Simulation summary

1. marcasite-type RuTe<sub>2</sub> [Pnnm, orthorhombic], temperature: 300: Boltzmann equation in r²SCAN BTE-calculated mean phonon thermal conductivity κ<sub>ph</sub> at 300 K using the r²SCAN functional 23.38 W/mK, κ<sub>lat</sub> along the lowest-conductivity axis (T = 300 K, BTE, r²SCAN) 21.11 W/mK, ratio of largest to smallest principal lattice thermal conductivity at 300 K from the phonon Boltzmann equation at the r²SCAN level 1.25, average relative linewidth ⟨Γ/ω⟩ at 300 K from the r2SCAN phonon Boltzmann equation 0.20 %, proportion of κ<sub>L</sub> due to wave-like phonon tunnelling at 300 K (Boltzmann equation, r2SCAN) 0.17 %
2. YInTe<sub>2</sub> [R-3m, rhombohedral]: DFT-r2SCAN volume per atom 34.1 Å3/atom
3. Cs<sub>4</sub>Pr<sub>2</sub>Se<sub>3</sub>S<sub>4</sub> [P2, monoclinic], gap: HSE06, wavelength: 589, thickness: 500: an independent-particle absorption spectrum (r²SCAN, shifted to HSE06's gap) (remark: 4f levels left out) computed absorption onset offset E<sub>onset</sub> − E<sub>g</sub> 0.21 eV, refractive index at 589 nm 2.50, double refraction for 589 nm light 0.765
4. MoCoGa [F-43m, cubic]: DFT-HSE06 computed band gap 0.30 eV
5. TlYSe<sub>2</sub> [R-3m, rhombohedral], carriers: electrons: a model fitted to full electron-phonon transport (PBEsol, on bands fitted to HSE06's, with spin-orbit coupling) maximum n-type power factor (direction-averaged, from a model fitted to full matrix elements) 9.3 μW/(cm K²)
6. MgTi<sub>2</sub>N<sub>3</sub> [P-3m1, trigonal]: DFT-r2SCAN volume per atom 9.7 Å3/atom
7. Nb<sub>5</sub>TcNi<sub>2</sub>B<sub>6</sub> [Cm, monoclinic], (101) surface, spin-unpolarized: DFT-r2SCAN E<sub>surf</sub> 3.19 J/m^2
8. K<sub>3</sub>BaBi<sub>4</sub>O<sub>12</sub> [Im-3m, cubic]: r²SCAN+rVV10 elastic shear modulus 83 GPa, modulus of elasticity 203 GPa
9. TiSiO<sub>4</sub> [Cmmm, orthorhombic], (110) surface: DFT-r2SCAN E<sub>surf</sub> 0.82 J/m^2
10. BiRuF<sub>6</sub> [R-3, rhombohedral]: DFT-HSE06 computed minimum direct energy gap 2.65 eV
11. LiRu<sub>2</sub>Si [Fm-3m, cubic], (210) surface: DFT-r2SCAN work function 3.69 eV
12. LiTaN2 [R-3m], temperature: 300, carriers: holes, doping: 19: strained cells' stresses (r²SCAN+rVV10) longitudinal elastic constant supplied to AMSET 302 GPa